Q: What does rev-vdW-DF2 give for an ordered monolayer of the carboxylic acid C12H24O3 (R-COOH → RCOO* + ½ H2, R = 11-hydroxyundecyl) on bare Ir(111) (4.49 molecules per nm², 2 per cell)?
A: The number of gauche defects in the tails is 0 per cell, the average number of bonds anchoring the adsorbate to the surface is 2 per molecule and the bond length ⟨r(O_mol–Ir_surf)⟩ is 2.11 Å.

Q: What does r2SCAN+rVV10 give for the etch step (*NH)SiF3 + HCl(g) → *NH2 + SiClF3(g) (HCl breaking the last Si-N back bond) on α-cristobalite SiO₂(101) surface with 4.9 single silanols/nm² (simulation box with 1.63 nm² in-plane area) (remark: the reference surface relaxed to a lower form; the saddle covers only a later part of the step; so low a frequency is only rough)?
A: The lower bound on the magnitude of the TS imaginary frequency is 43 1/cm.

Task: estimate the LAK on r2SCAN geometries result for a Zn atom (bonded to 4 O; 2.49 Å from the defect) at an O vacancy (charge +2; the missing O was bonded to 1 Ga and 3 Zn; nearest metals Zn at 2.1 Å, Ga at 2.3 Å, Zn at 2.5 Å, Zn at 2.7 Å and Zn at 2.9 Å) in amorphous gallium zinc oxide with an atomic Ga:Zn ratio of 1:2 (remark: such values missed their lab check; a learned potential made the glass; includes a lasting rearrangement of the glass).
Answer: ⁶⁷Zn quadrupole coupling C_Q (eQV_zz/h) 15.1 MHz

Task: estimate the ωB97M-V/SMD//B3LYP-D4 result for the aqueous cleavage of the Mo-O bond of MoO2(OH)-OMoO2OH (a cluster model of MoO3) by H3PO4 (1 further explicit water, etchant at 1 mol/L, a path on which the metal first binds the new group) (remark: this method missed its lab check; includes the metal's uptake of water; the metal may hold too few waters; forms with a further bridge, which can be much lower, were left out).
Answer: relative electronic energy of TS1 (Mo–O bond forming, separated reactants = 0) -59.5 kJ mol⁻¹, ΔE_el of the intermediate vs. separated reactants (scissile bond intact, new non-aqua ligand on the metal) -93.1 kJ mol⁻¹, ΔE(TS2, Mo–O cleavage + H transfer) vs. separated reactants -30.8 kJ mol⁻¹ and electronic energy of the product complex relative to the isolated reactants -51.4 kJ mol⁻¹

Q: What does rev-vdW-DF2 give for the reaction Al(C2H5)(MeCp)* → Al(C2H5)* + (MeCp)* on Al-terminated D023-ZrAl3(110) (remark: this method missed its lab check; no saddle, as the path falls straight to the products; the top lies below the separated reactants or products)?
A: The barrier along the proposed path, relative to the adsorbed reactant is -0.06 eV.

Task: estimate the r²SCAN result for Mo(Rh) Σ3 (112)/[1-10] symmetric tilt grain boundary, bcc Mo host with Rh at the boundary (1 solute atom per 0.73 nm²) (remark: this method missed its lab check).
Answer: segregation energy at the most stable site, relative to a substitutional site in bulk Mo (negative = favorable segregation) -0.55 eV

Task: estimate the r2SCAN+rVV10 result for a bilayer of GaSe-type GaInS2 (S-In-Ga-S from the bottom) on SnSe2 sliding from AbC AccA to AbC BaaB stacking (stacking written from the bottom layer up, anion sites capitalized, lattice mismatch fully accommodated by strain) (remark: not checked against measurements).
Answer: lattice constant 3.759 Å, biaxial strain in the SnSe₂ layer -1.48 %, biaxial strain of the GaSe-type GaInS2 (S-In-Ga-S from the bottom) layer 1.34 %, magnitude of the electrostatic potential step across a lone GaSe-type GaInS2 layer on this lattice 0.342 V, change in the electrostatic potential rise from the vacuum below to the vacuum above -19.5 mV and reversible 2D polarisation P_⊥ (half the absolute change in perpendicular dipole moment per unit area) 0.086 pC/m

Q: What does LAK on r2SCAN geometries give for an O atom (bonded to 1 Ga and 3 Zn; 3.33 Å from the defect) at an O vacancy holding one H (charge +1; as H on metal; the missing O was bonded to 1 Ga and 3 Zn; nearest metals Ga at 1.8 Å, Zn at 2.0 Å, Zn at 2.3 Å, Zn at 2.8 Å and Ga at 3.4 Å) in amorphous oxide with a metal composition of In:Ga:Zn = 1:3:6 (remark: such values missed their lab check; a learned potential made the glass)?
A: The ¹⁷O quadrupolar coupling constant C_Q is -2.09 MHz.

Q: What does ωB97M-V/C-PCM//B3LYP-D4 give for the aqueous cleavage of the Si-N bond of Si(NH2)2F-NHSiH3 (a cluster model of silicon nitride) by OH⁻ (6 further explicit waters, etchant at 1 mol/L, associative path) (remark: this method missed its lab check)?
A: The Gibbs free energy of the reactant complex relative to the separated reactants at 25 °C is 29.1 kJ mol⁻¹, the Gibbs free energy of the first transition state (Si-O bond formation and H transfer) relative to the separated reactants at 25 °C is 47.1 kJ mol⁻¹, the ΔG for forming the first intermediate, an adduct, from the separate reactants at 25 °C is -11.2 kJ mol⁻¹, the free energy of the hydrogen-transfer transition state TS2 with respect to the isolated reactants at 25 °C is 29.3 kJ mol⁻¹, the Gibbs free energy of the second intermediate (adduct) relative to the separated reactants at 25 °C is 30.6 kJ mol⁻¹ and the ΔG(separated reactants → product complex) at 25 °C is -36.8 kJ mol⁻¹.

Q: What does G0W0@ωB97X-D3(BJ)//ωB97X-D3(BJ) give for gaseous WO2Cl (name: chlorodioxotungsten) (remark: not checked against measurements)?
A: The binding energy of occupied level 1, counted from the highest, with levels of like energy grouped is 10.0 eV, the binding energy of occupied level 2, counted from the highest, with levels of like energy grouped is 11.9 eV, the binding energy of occupied level 3, counted from the highest, with levels of like energy grouped is 12.6 eV, the binding energy of occupied level 4, counted from the highest, with levels of like energy grouped is 12.6 eV, the binding energy of occupied level 5, counted from the highest, with levels of like energy grouped is 12.8 eV and the binding energy of occupied level 6, counted from the highest, with levels of like energy grouped is 12.9 eV.

Q: What does r2SCAN on r2SCAN+rVV10 geometries give for a surface In atom (bonded to 3 As, and to N of the adsorbate; level with the adsorbate-free surface's top heavy atom) beside the adsorbed product of the step SiH3(NiPr2) → SiH3* + NiPr2* on bare InAs (110) substrate (0.64 nm⁻² coverage) (remark: the product may have lower forms)?
A: The ground-state QTAIM charge of In is 1.05 e and the final-state partial charge on In from Bader analysis, including the charge of the core hole is 1.19 e.

Task: estimate the result of a collision-limit estimate on CCSD(T)//PBE0-D3(BJ) for the gas-phase reaction CrI2 → CrI + I (remark: not checked against measurements; the program warned about an electronic state).
Answer: log10 of an upper bound on the high-pressure rate constant in s⁻¹ at 200 °C -11.5, log10 of an upper bound on the high-pressure rate constant in s⁻¹ at 300 °C -6.8 and log10 of an upper bound on the high-pressure rate constant in s⁻¹ at 400 °C -3.5